First-principles data

| crystal | space group | system | functional | result |
|---|---|---|---|---|
| Gd2B3C2 | Cmmm | +0.75% uniaxial strain along [001] | HSE | density of states within about 0.2 eV of the Fermi level 0.215 states/eV per atom; spin polarisation near the Fermi level 13.29 %; largest spin moment on one atom 7.062 μB |
| RhCoFe<sub>4</sub> | #216 | - | GGA-PBEsol | density of states within about 0.2 eV of the Fermi level 1.208 states/eV per atom; spin polarisation near the Fermi level 19.32 %; shear modulus (Hill average) 109.8 GPa; Young's modulus (Hill average) 281.1 GPa; elastic constant C11 324.3 GPa; elastic constant C12 157.6 GPa |
| ZnSnPb<sub>2</sub>Te<sub>4</sub> | #166 | - | OFR2 | density of states within about 0.2 eV of the Fermi level 0.055 states/eV per atom |
| Re<sub>7</sub>Nb<sub>2</sub> | #164 | lattice fixed to that of V<sub>2</sub>Re<sub>7</sub> | TM | density of states within about 0.2 eV of the Fermi level 0.794 states/eV per atom |
| Mn5Fe | Cm | +0.8% biaxial strain in the (100) plane | r2SCAN+rVV10 | density of states within about 0.2 eV of the Fermi level 1.182 states/eV per atom |
| AlPdAg<sub>5</sub> | #1 | at 12 GPa | LDA | density of states within about 0.2 eV of the Fermi level 0.290 states/eV per atom |
| Cu<sub>2</sub>Pd<sub>4</sub>YSi | #166 | (0001) plane strained biaxially by +0.75% | WC | density of states within about 0.2 eV of the Fermi level 0.469 states/eV per atom |
| AgPd<sub>2</sub>Sb | #123 | - | r²SCAN | density of states within about 0.2 eV of the Fermi level 0.343 states/eV per atom; mean Fermi velocity 7.402 10⁵ m/s |